Q: What does HSE06 give for orthorhombic Mo₂IrCuAl₂ [F222]?
A: The average volume per atom is 14.7 Å³ per atom.

Task: estimate the optB86b-vdW result for trigonal Mo₄Si₂CN [P3̄m1].
Answer: calculated band-gap energy 0.00 eV

Q: What does HSE06 give for Ca3MgAg2 [P4/mmm] (remark: without LO-TO splitting)?
A: The top zone-centre optical mode is 192 cm-1.

Task: estimate the PBEsol result for trigonal YGa₄AlP₆ [P3m1].
Answer: softest optical mode frequency at q = 0 (negative if unstable) -31.07 cm-1

Task: estimate the r2SCAN result for NiAs-type VS [P6₃/mmc] (remark: without LO-TO splitting).
Answer: top zone-centre optical mode 400 cm-1

Q: What does HSE06 give for hexagonal KGaSi [P6₃/mmc]?
A: The mass density is 2.763 g/cc, the mean nearest-neighbour (NN) spacing is 2.818 Å, the lattice parameter a is 4.164 Å, the c-axis lattice parameter is 10.96 Å and the mean distance d_avg of the 12 nearest atoms from the K site is 3.646 Å.

Q: What does HSE06 give for W4Mo [Fmmm] (+2.4% uniaxial strain along [010])?
A: The mean density of states in a window of roughly ±0.2 eV centred on E_F is 0.348 states/eV per atom, the strain-induced change in total energy is 9.982 meV atom⁻¹ and the stress along the uniaxial loading direction (positive for tension) is 8.734 GPa.

Task: estimate the BLYP result for rhombohedral V₂PdN [R3m].
Answer: ΔH_f -0.67 eV atom⁻¹

Q: What does PET-MAD-S 1.6+D3(BJ) (machine-learned potential) give for trigonal Sc₂H₂FBr₃ [P3m1]?
A: The ΔH_f is -1.96 eV atom⁻¹.

Q: What does r2SCAN give for tetragonal ZnHgS₂ [P4̄m2]?
A: The formation energy referenced to the F4̄3m phases of ZnS and HgS is 19.09 meV atom⁻¹.

Task: estimate the PBEsol result for trigonal SnSi₃ [P3m1] (remark: without LO-TO splitting).
Answer: top zone-centre optical mode 464 cm-1

Q: What does EAM (force field) give for orthorhombic Ti₄NiAg [Cmmm] (remark: doubtful: it relaxed to a cell whose proportions differ from the given one's by over 8%)?
A: The Voigt–Reuss–Hill shear modulus is 35.02 GPa, the E_VRH is 94.70 GPa, the ν_H is 0.352, the v_L (polycrystal) is 5.101 km s⁻¹, the aggregate shear-wave velocity V_S is 2.436 km s⁻¹ and the Debye temperature derived from elastic moduli is 318.5 K.

Q: What does LDA give for orthorhombic TiW₂ [Cmme]?
A: The mean density of states in a window of roughly ±0.2 eV centred on E_F is 1.110 states/eV per atom.

Q: What does PBEsol give for cubic BeCd₃S₄ [P4̄3m] (under biaxial strain of +0.5% in the (001) plane)?
A: The static ε_r is 9.5.

Q: What does r²SCAN+D3(BJ) give for monoclinic BiIn₂SbTe₆ [Cm] (shear strain of +2.25% between the [100] and [010] directions) (remark: doubtful: the k-mesh, or the interpolation on it, may be too coarse)?
A: The mean density of states in a window of roughly ±0.2 eV centred on E_F is 0.080 states/eV per atom.

Task: estimate the PBEsol result for Y4Sn2N [I4/mmm] (on the lattice of Y4Ge2N).
Answer: resistivity ρ at 300 K 77.1 μΩ-cm